- trigonal ordered Cd$_{0.2}$Zn$_{0.8}$Te in P3m1: r²SCAN+rVV10 calculated E$_g$^dir 1.422 eV
- Sc2Ti2SiGe in Imma: DFT (r2SCAN) N(E) within ~0.4 eV of E$_F$ 0.792 states/eV per atom, maximum phonon frequency at Γ (simulation cell) 328.0 1/cm, energy of mixing ΔE$_{mix}$ (reference states: ScTiSi and ScTiGe, both in space group P4/nmm) 0.209 meV/atom
- tetragonal Sr$_2$Au$_2$SSeF$_2$ in P4mm: DFT (r2SCAN) calculated band-gap energy 0.68 eV
- rhombohedral As$_4$Se$_3$ in R$\bar{3}$m: sX-LDA calculated band-gap energy 0.00 eV
- monoclinic TeSe$_2$ in C2/m: HISS+SOC calculated band-gap energy 0.32 eV
- rhombohedral ordered Sr$_{0.5}$Ca$_{0.5}$S in R$\bar{3}$m: DFT (PBEsol) total (electronic + ionic) dielectric constant 11.6
- monoclinic CaP$_2$O$_6$ in C2/m: optPBE-vdW (remark: without LO-TO splitting) top zone-centre optical mode 1206 1/cm
- cubic Nb$_6$NiGa in Pm$\bar{3}$: DFT (r2SCAN) enthalpy of formation -0.14 eV per atom
- wurtz-stannite Ag$_2$CdSiS$_4$, +2.4% shear strain between [010] and [100]: hybrid DFT (HSE06) mean NN distance 2.286 Å, shortest Si–neighbor distance in the first coordination shell 2.127 Å, maximum first-shell Si–neighbour separation r$_{max}$ 2.145 Å
- monoclinic PtCo$_4$Pd in P2/m, on the lattice of MnCo4Pd: hybrid DFT (HSE06) (remark: doubtful: a control may not isolate what it is meant to, or may not be quite as described) N(E) within ~0.2 eV of E$_F$ 0.415 states/eV per atom, electron spin polarization in an energy window around E$_F$ -38.51 %, largest on-site spin moment 2.297 μ_B
- cubic Co$_3$PtSi$_8$ in Pm$\bar{3}$m: SOGGA (remark: doubtful) energy of mixing ΔE$_{mix}$ (reference states: CoSi$_2$ and PtSi$_2$, both in space group Fm$\bar{3}$m) 4.443 meV/atom
- cubic ScIrAg$_6$ in Fm$\bar{3}$m: r²SCAN+SOC enthalpy of formation 0.14 eV per atom
- tetragonal perovskite CsSrCl$_3$: DFT (PBEsol) calculated band-gap energy 5.19 eV
- B2 BaTe: r²SCANh calculated E$_g$^dir 1.922 eV
- orthorhombic KHg$_2$AlS$_4$ in I222, at 1.5 GPa: DFT (PBEsol) (remark: without LO-TO splitting) top zone-centre optical mode 444 1/cm
- tetragonal Cr$_7$Ir in I4/mmm: DFT (PBEsol) (remark: doubtful) N(E) within ~0.2 eV of E$_F$ 1.050 states/eV per atom, electron spin polarization in an energy window around E$_F$ 24.02 %, G$_{VRH}$ 124.2 GPa, Young's modulus (Voigt–Reuss–Hill average) 319.6 GPa, elastic constant C$_{11}$ 414.7 GPa, elastic constant C$_{12}$ 191.8 GPa